DFT results

formula & symmetry & system & method & remark & result \\
\hline
Zn$_3$In$_4$Te$_9$ & C2 & (10$\bar{3}$) face & r2SCAN+rVV10 & - & surface formation energy 0.47 J/m² \\
Ba$_2$OI$_2$ & Ibam & - & HSE06 & - & computed band gap 4.14 eV \\
RbTlI$_2$Br$_2$ & Pnma & - & HSE06 & - & computed smallest direct band-gap energy E$_g$,dir 2.58 eV; density ρ 3.90 g cm⁻³; energy above the convex hull of competing phases 21 meV atom⁻¹ \\
SrFeSi$_2$O$_6$ & Ama2 & - & r2SCAN+U & - & density ρ 3.42 g cm⁻³; energy above the convex hull of competing phases 31 meV atom⁻¹ \\
Sr$_{12}$Co$_4$MnGa$_6$RhAs$_6$O$_{18}$ & C222 & - & PBEsol & - & density ρ 6.11 g cm⁻³; energy above the convex hull of competing phases 14 meV atom⁻¹; density of states at the Fermi level 0.17 per eV per atom \\
Ca2RhSi & P21/m & - & r²SCAN & - & total magnetic moment per atom 0.00 μ_B/atom \\
Sc$_4$MgSi$_2$ & P4/mmm & - & r²SCAN & - & largest atom-resolved magnetic moment 0.22 μ_B; saturation magnetization 0.00 T; magnitude of the spin polarization at the Fermi level 0.00 %; energy by which FM order is favored over the best competing order -7 meV per magnetic atom \\
Lu$_4$O$_5$ & I2$_1$2$_1$2$_1$ & - & r2SCAN+rVV10 & - & ΔH$_f$ -3.57 eV/atom \\
Rb2ZnCr2Se4 & P42/nnm & - & r2SCAN+rVV10 & - & density ρ 4.52 g cm⁻³; energy above the convex hull of competing phases 111 meV atom⁻¹; atomization energy per atom 3.31 eV/atom \\
BeB$_2$C & C2 & - & r²SCAN & - & density ρ 2.26 g cm⁻³; atomization energy per atom 5.84 eV/atom; density of states at the Fermi level 0.136 per eV per atom \\
LiMnFeIrPt$_2$ & P4/mmm & - & r²SCAN & the magnetic order is undecided & total magnetic moment per atom 0.62 μ_B/atom \\
MgV$_3$Si$_2$O$_8$ & R$\bar{3}$m & double counting: following, bands: pbesol, kelvin: 600 & PBEsol+DMFT at 600 K & - & fractional character of one magnetic ion type at the poorer band-gap edge from DMFT 86 % \\
Mn$_2$Cu & Fddd & (011) face & r²SCAN & - & surface formation energy 1.78 J/m² \\
V$_3$Mn$_4$Ga & Im$\bar{3}$m & - & BEEF-vdW & - & largest atom-resolved magnetic moment 1.23 μ_B; saturation magnetization 0.25 T; magnitude of the spin polarization at the Fermi level 78 % \\
PdScTe$_3$ & P3 & spin polarisation off & r2SCAN+rVV10 & - & ΔH$_f$ -0.88 eV/atom \\
Bi$_2$IrVTe$_6$ & Pmn2$_1$ & - & r2SCAN+rVV10 & - & ΔH$_f$ -0.29 eV/atom \\